Computed values

* In-Bi compound In5Bi (Cmmm): r2SCAN number of 6p electrons per bismuth atom in filled states 3.0, Bi 6p-band center vs. E_F (occupied states) -2.77 eV
* Ti2MnNiRh2Al2 (P-4m2): r2SCAN ρλ product along the least favorable axis 21.3 ×10⁻¹⁶ Ω m², spin polarization of the current 11 %
* C12H8CuMo3N4O11 (P-1): r2SCAN+rVV10 number of 3d electrons per copper atom in filled states 9.2, centroid of the occupied Cu 3d PDOS (E_VBM = 0) -2.06 eV, number of 4d electrons per molybdenum atom in filled states 3.4, centroid of the occupied Mo 4d PDOS (E_VBM = 0) -4.70 eV, number of 2p electrons per carbon atom in filled states 2.6, centroid of the occupied C 2p PDOS (E_VBM = 0) -5.57 eV
* Ag4MnGe2S7 (Cc): HSE06 computed minimum direct band gap 2.16 eV
* Ti5CoSb3 (titanium cobalt antimonide) (P63/mcm): r2SCAN magnetization M 0.00 μ_B/atom
* C9H16B9NO (P-1): r2SCAN+rVV10 C11 20.6 GPa, C12 7.1 GPa, C13 9.6 GPa, C22 19.3 GPa, C23 5.2 GPa, C33 25.1 GPa
* Co-Ir compound Co5Ir (Amm2): r2SCAN plasma energy 5.18 eV, root mean square (RMS) electron velocity on the Fermi surface 3.83 ×10⁵ m/s, ρ_0λ product 8.40 ×10⁻¹⁶ Ω m², lowest plasma frequency ω_p 4.66 eV, highest plasma frequency ω_p in any direction 5.86 eV, product of bulk resistivity and mean free path (ρ_0λ) along the optimal axis 6.75 ×10⁻¹⁶ Ω m²
* half-Heusler TaRuSb: r2SCAN pressure derivative of the band gap -3.3 meV/GPa, computed slope of E_g versus the natural logarithm of volume 0.64 eV, computed volume deformation potential of the minimum direct band gap -0.97 eV, bulk modulus B 191 GPa
* Ce2NiIr (P21/m): r2SCAN Fermi-level density of states g(E_F) in the presence of SOC 1.66 per eV per atom
* RbCaSb (rubidium calcium antimonide) (P4/nmm): r2SCAN+rVV10 C11 41.6 GPa, C12 5.5 GPa, C13 14.5 GPa, C33 32.6 GPa, C44 6.4 GPa, C66 16.2 GPa
* Cu(HSeO3)2·2H2O (P21/c): r2SCAN+U+rVV10 highest spin moment in any atom-centred sphere 0.73 Bohr magnetons, avg. spin splitting (VBM − 1 eV to VBM) 0.028 eV, average spin splitting within 1 eV above the conduction band minimum 0.002 eV, energy of the most stable non-altermagnetic spin configuration with respect to the most stable altermagnetic one 0.0 meV per magnetic atom
* RbTl2PaF8 (rubidium thallium protactinium fluoride) (I-4m2): r2SCAN number of 4p electrons per rubidium atom in filled states 6.0, centroid of the occupied Rb 4p PDOS (E_VBM = 0) -7.69 eV, number of 6s electrons per thallium atom in filled states 1.9, centroid of the occupied Tl 6s PDOS (E_VBM = 0) -1.46 eV, number of 6p electrons per thallium atom in filled states 0.4, centroid of the occupied Tl 6p PDOS (E_VBM = 0) -2.90 eV
* Tl6SeS2 (P31m): r2SCAN+rVV10 shear modulus 10.1 GPa, Young's modulus 26.3 GPa, Poisson's ratio (μ) 0.31, crystallographic density D_x 8.58 g cm⁻³, bulk modulus B 22.4 GPa, A^U 2.0
* AgNiFeF6 (silver nickel iron fluoride) (P-31c): r2SCAN+U ΔE_hull 34 meV atom⁻¹, crystallographic density D_x 4.55 g cm⁻³
* CdMoF6 (cadmium molybdenum fluoride) (R-3): r2SCAN+U ΔE_hull 0.0 meV atom⁻¹, crystallographic density D_x 4.53 g cm⁻³
* Hf3Cu2Zn4 (C2/m): r2SCAN Fermi-level density of states g(E_F) in the presence of SOC 0.75 per eV per atom, cohesive energy with SOC 3.74 eV per atom